DFT results

| Compound | Space group | System | Functional | Remark | Result | expt. |
|---|---|---|---|---|---|---|
| CClP | I4mm | - | HSE06+D3 | - | theoretical smallest valence-to-conduction band gap at the same k-point 4.674 eV; single-crystal elastic constant C11 2.42 GPa; single-crystal elastic constant C12 3.45 GPa; single-crystal elastic constant C13 1.42 GPa; single-crystal elastic constant C33 5.66 GPa; single-crystal elastic constant C44 -0.84 GPa | - |
| TaVO5 | P-1 | - | HSE06 hybrid DFT | - | theoretical smallest valence-to-conduction band gap at the same k-point 3.225 eV | - |
| Sr5N2Se2 | C2/m, no. 12 | at 4 GPa | HSE06 hybrid DFT | - | theoretical smallest valence-to-conduction band gap at the same k-point 1.925 eV; harmonic average of the effective mass of holes over crystal directions 1.164 m_e | - |
| CS2 | Pbcn | - | r²SCAN+D3(BJ) | - | theoretical smallest valence-to-conduction band gap at the same k-point 3.164 eV | - |
| Sn3SeTe2 | P-3m1, no. 164 | +1% [0001] uniaxial strain, lateral dimensions fixed | LAK | - | theoretical smallest valence-to-conduction band gap at the same k-point 0.323 eV | - |
| InSe | C2/m, no. 12 | +1% uniaxial deformation along [100] | rVV10 | doubtful: it relaxed to a cell whose proportions differ from the given one's by over 8% | theoretical smallest valence-to-conduction band gap at the same k-point 0.905 eV | unstrained InSe (rhombohedral, R3m): smallest direct gap = 1.35 eV |
| CTe2 | P42/mnm | at 2 GPa | HSE06+D3 | - | theoretical smallest valence-to-conduction band gap at the same k-point 1.681 eV | - |
| C8H7NSe2 | P21, no. 4 | - | r²SCAN+D4 | - | theoretical smallest valence-to-conduction band gap at the same k-point 1.242 eV | - |
| C6H12N2PdS4 | P-1, no. 2 | at 4.5 GPa | HSE06+D3 | - | theoretical smallest valence-to-conduction band gap at the same k-point 3.439 eV | - |
| Cd5Zn2Se2Te5 | R3m, no. 160 | +2.4% [0001] uniaxial strain, lateral dimensions fixed | HSE06 hybrid DFT | - | theoretical smallest valence-to-conduction band gap at the same k-point 0.939 eV | - |
| ZnB2GeN4 | I-42m, no. 121 | - | DFT-LDA | - | theoretical smallest valence-to-conduction band gap at the same k-point 3.308 eV | - |
| YAlO2S | P4mm, no. 99 | ε_biax = -1.2% in the (001) plane | WC | - | theoretical smallest valence-to-conduction band gap at the same k-point 3.262 eV | - |
| KMg4PAs2 | P4/mmm, no. 123 | - | HSE06 hybrid DFT | - | theoretical smallest valence-to-conduction band gap at the same k-point 2.009 eV; harmonic average of the effective mass of holes over crystal directions 0.612 m_e | - |
| PbMgSe2 | Pmmn, no. 59 | - | HSE06 hybrid DFT | - | theoretical smallest valence-to-conduction band gap at the same k-point 1.898 eV | - |
| NaSbV4O12 | P-1, no. 2 | +3% (001) biaxial strain, out-of-plane dimension fixed | HSE06 hybrid DFT | - | theoretical smallest valence-to-conduction band gap at the same k-point 2.597 eV | - |
| Ga2IBr | C2/m | -2.4% biaxial strain in the (001) plane, other dimensions held | r²SCAN+D3(BJ) | - | theoretical smallest valence-to-conduction band gap at the same k-point 0.982 eV | - |